Computed values

## rocksalt magnesium oxide, B$_{Mg}$-Ga$_{Mg}$ associate, charge 0, atom: O with 1 B at 1.38 Å and 3 Mg at 2.02 to 2.25 Å, 1.4 Å from the defect
PBEsol ΔSCF on r2SCAN geometries results
remark: such values missed their lab check
change in oxygen 1s binding energy from its perfect-crystal value: 0.98 eV

## monoclinic hafnia in P2$_{1}$/c, Zr$_{Hf}$-F$_{i}$ associate, charge -1, atom: O with 2 Hf at 2.06 to 2.12 Å, 1 Zr at 2.10 Å, 1 F at 2.26 Å and 2 O at 2.46 to 2.65 Å, 2.1 Å from the defect
r2SCAN ΔSCF results
remark: such values missed their lab check
O 1s core-level shift relative to the same site in the perfect crystal: -0.62 eV
O 1s core-level shift with respect to the site-averaged pristine bulk value: -0.86 eV
O 1s initial-state CLS vs. the equivalent site in defect-free bulk: -0.53 eV
core-hole screening component of the oxygen 1s XPS chemical shift vs. the same crystallographic site in the defect-free crystal: -0.09 eV

## rhombohedral LaAlO3 in R-3c, Hf on Al's site next to Mg on Al's site, charge 0, atom: O with 1 Mg at 1.95 Å, 1 Hf at 1.98 Å and 4 La at 2.40 to 3.11 Å, 1.9 Å from the defect
PBEsol ΔSCF on r2SCAN geometries results
remark: such values missed their lab check
change in oxygen 1s binding energy from its perfect-crystal value: -0.11 eV

## bare cubic TaN(100), distorted, O atom (in OS; bonded to S, and to Ta of the surface) of reacted SOCl2 (split into OS (on Ta) and 2 × Cl (on Ta)), coverage 0.65 per nm²
PBEsol ΔSCF on r2SCAN+rVV10 geometries results
remark: not checked against measurements; the thin slab distorts; the surface is metastable, as it has a lower form; the slab is probably too thin, so it may be 0.4 eV off; other products may be lower
O 1s BE shift (after adding the work function of the surface without adsorbates, reference: O attached to S in SOCl$_{2}$ vapor): -4.80 eV

## hydroxylated hexagonal La2O3(0001), with 10.0 OH per nm², O atom (in C5H7O2; bonded to C, and to La of the surface) of reacted acetylacetone (enol) (split into C5H7O2 (on La) and H (on O)), coverage 0.83 per nm²
r2SCAN ΔSCF on r2SCAN+rVV10 geometries results
remark: not checked against measurements; one of several forms of this termination; the surface is metastable, as it has a lower form; other products may be lower; a little less sure, as it converged slowly
ΔBE(O 1s) relative to gas-phase acacH (O bonded to C): -2.12 eV
final-state relaxation contribution to the O 1s core-level shift, referenced to O bonded to C in the free Hacac molecule: -1.34 eV

## cubic Y2O3 in Ia-3, Zr on Y's site next to interstitial O, charge -1, on the Y site with 6 O at 2.25 to 2.33 Å, atom: O with 1 Zr at 2.06 Å, 3 Y at 2.26 to 2.29 Å and 4 O at 2.51 to 2.65 Å, part of the defect
PBEsol ΔSCF on r2SCAN geometries results
remark: such values missed their lab check
change in oxygen 1s binding energy from its perfect-crystal value: -0.64 eV

## a-HfO$_{2}$ on monolayer WSe$_{2}$, O atom (bonded to 4 Hf at 2.13 to 2.35 Å; 2.1 Å from the defect's centre; 6.3 Å into the amorphous HfO2 from the interface) at an O vacancy (charge +2; 4.2 Å into the amorphous HfO2 from the interface) in a stack
PBEsol ΔSCF on HSE06+D3(BJ) geometries results
remark: atoms' shifts narrowly missed their lab check; one small model of the interface; atoms move off their sites
XPS binding-energy shift of O 1s from the same atom's defect-free value: 0.52 eV
initial-state part of the defect-induced O 1s BE shift (same atom, with vs. without the defect): 0.60 eV
final-state component of the O 1s CLS vs. the same atom in the defect-free cell: -0.08 eV

## amorphous In-Ga-O with In:Ga = 3:1, O atom (neighbours In at 2.06 Å (which has 6 O), In at 2.11 Å (6 O), In at 2.13 Å (6 O); 3.42 Å from the defect) at an O vacancy with one H 2.3 Å away (charge -1; as H on metal; the missing O was bonded to 3 In; the metals nearest to the vacant site are In at 1.3 Å, In at 2.0 Å, In at 2.5 Å, In at 3.7 Å and In at 3.8 Å)
HSE06 ΔSCF on r2SCAN geometries results
remark: not checked against measurements; a learned potential made the glass; the structure isn't a minimum in HSE06; it may ionize in a larger cell; metals trap two of the electrons, and in HSE06 such forms are almost never as stable as charge +1; without the cell's charged background, about 0.2 eV higher per unit of positive charge
XPS chemical shift ΔE$_{b}$ of the O 1s level relative to its mean in the defect-free film: -0.74 eV

## amorphous In-Ga-Zn oxide (In:Ga:Zn = 1:4:1), O atom (of a hydroxyl; neighbours Ga at 1.85 Å (which has 4 O), Ga at 2.10 Å (5 O), In at 2.37 Å (5 O); H at 1.014 Å; 1.01 Å from the defect) at interstitial H (charge -1; as a hydroxyl; nearest metals Ga at 2.2 Å, Ga at 2.7 Å, Ga at 2.7 Å, Ga at 2.8 Å and In at 3.0 Å)
LAK ΔSCF on r2SCAN geometries results
remark: a learned potential made the glass; metals trap two of the electrons, and in HSE06 such forms are almost never as stable as charge +1; includes a lasting rearrangement of the glass; without the cell's charged background, about 0.2 eV higher per unit of positive charge
XPS chemical shift ΔE$_{b}$ of the O 1s level relative to its mean in the defect-free film: 0.60 eV

## amorphous In-Ga-O with In:Ga = 1:5, O atom (neighbours Ga at 1.88 Å (which has 4 O), Ga at 1.90 Å (4 O), Ga at 1.93 Å (4 O); 3.81 Å from the defect) at an O vacancy (charge +2; the missing O was bonded to 3 Ga; nearest metals Ga at 1.7 Å, Ga at 2.1 Å, Ga at 2.2 Å, Ga at 2.5 Å and Ga at 3.3 Å)
HSE06 ΔSCF on r2SCAN geometries results
remark: not checked against measurements; a learned potential made the glass; without the cell's charged background, about 0.2 eV higher per unit of positive charge
XPS chemical shift ΔE$_{b}$ of the O 1s level relative to its mean in the defect-free film: 0.83 eV

## α-cristobalite SiO2(101) with 4.9 single silanols per nm², O atom (in C6H13O3V; bonded to V) of the adsorbed product of the step O-VO(OiPr)2* + H → O-VO(OiPr)(OCMe2)* + H2 (earlier: VO(OiPr)3 binds at O-H and loses OiPr as iPrOH), coverage 0.61 per nm²
PBEsol ΔSCF on r2SCAN+rVV10 geometries results
remark: not checked against measurements; the product may have lower forms
core-level O 1s binding-energy shift (relative to O bonded to V in gaseous VO(OiPr)3): -0.73 eV

## amorphous In-Ga-Zn oxide (In:Ga:Zn = 4:1:1), O atom (of a hydroxyl; neighbours Zn at 1.98 Å (which has 4 O), In at 2.17 Å (6 O); H at 0.968 Å; 0.97 Å from the defect) at interstitial H (charge -1; as a hydroxyl; nearest metals Zn at 2.4 Å, In at 2.7 Å, In at 3.1 Å, Ga at 3.1 Å and Ga at 3.2 Å)
r2SCAN ΔSCF results
remark: a learned potential made the glass; it may ionize in a larger cell; metals trap two of the electrons, and in HSE06 such forms are almost never as stable as charge +1; includes a lasting rearrangement of the glass; without the cell's charged background, about 0.2 eV higher per unit of positive charge
XPS chemical shift ΔE$_{b}$ of the O 1s level relative to its mean in the defect-free film: 0.96 eV

## pristine Ta(110), O atom (bonded to H and C, and to 2 Ta of the surface) of intact adsorbed acetic acid, θ = 0.81 nm⁻²
PBEsol ΔSCF on r2SCAN+rVV10 geometries results
remark: not checked against measurements; at best metastable, as a reacted form is lower
O 1s CLS with the bare substrate's work function added, vs. gaseous AcOH (O site bonded to H and C): -1.05 eV

## amorphous Al2O3 on amorphous SiO2, O atom (bonded to 3 Al at 1.77 to 1.85 Å; 2.0 Å from the defect's centre; 1.6 Å into the amorphous Al2O3 from the interface) at an O vacancy with added 2 H (charge +2; 3.0 Å into the amorphous Al2O3 from the interface) in a stack
HSE06 ΔSCF results
remark: atoms' shifts narrowly missed their lab check; one small model of the interface
O 1s core-level shift with respect to the mean binding energy in the interior of a-Al$_{2}$O$_{3}$ without the defect: 1.69 eV

## OH/H-terminated Si(100)-(2×1) (one of each per dimer, all OH on the same side of the dimer row), O atom (in a molecule with no bond to the surface; bonded to C; accepting 2 H bonds from O) of intact adsorbed acetone, θ = 0.85 nm⁻²
HSE06 ΔSCF on r2SCAN+rVV10 geometries results
remark: not checked against measurements; the surface is metastable, as it has a lower form; at best metastable, as a reacted form is lower; less sure, as electrons probably drifted into a level that the hole pulls down; a charge-transfer final state, so the main line may lie higher
core-level O 1s binding-energy shift (relative to O bonded to C in gaseous acetone): -0.46 eV

## amorphous Al$_{2}$O$_{3}$ with an amorphous ZrO$_{2}$ overlayer, O atom (bonded to 4 Zr at 2.08 to 2.40 Å; 2.6 Å from the defect's centre; 6.0 Å into the amorphous ZrO2 from the interface) at an O vacancy (charge +2; 5.7 Å into the amorphous ZrO2 from the interface) in a stack
PBEsol ΔSCF on HSE06 geometries results
remark: atoms' shifts narrowly missed their lab check; one small model of the interface; includes a wider rearrangement of the stack
XPS binding-energy shift of O 1s from the same atom's defect-free value: -0.17 eV
initial-state part of the defect-induced O 1s BE shift (same atom, with vs. without the defect): 0.01 eV
final-state component of the O 1s CLS vs. the same atom in the defect-free cell: -0.18 eV